First-principles data

## low-density a-InGaZnO4 (ρ = 5.53 g/cm³), In atom (bonded to 5 O at 2.03 to 2.27 Å), defect-free, quenched sample 5
DFT (r2SCAN) results
remark: such values missed their lab check, which had only other elements; a learned potential made the glass
nuclear quadrupole interaction constant C_Q(¹¹⁵In): -244 MHz
ηQ: 0.35